crystal; system; method; remark; l = 0 component of the spin population in the atom's PAW augmentation sphere [electrons]; α minus β p-electron population in the atom's PAW sphere [electrons]
amorphous InGaZnO4 quenched at 3 K/ps; "O atom (neighbours Ga at 1.97 Å (which has 5 O), In at 2.14 Å (4 O), In at 2.24 Å (6 O), In at 2.42 Å (5 O); 4.18 Å from the defect) at an O vacancy holding one H (charge 0; as H on metal; the missing O was bonded to 2 In, 1 Ga and 1 Zn; nearest metals In at 1.6 Å, Ga at 2.3 Å, Zn at 2.3 Å, In at 2.4 Å and Ga at 3.4 Å)"; r²SCAN; "a learned potential made the glass; it may ionize in a larger cell; this form is never the stable one in HSE06"; 0.005; 0.044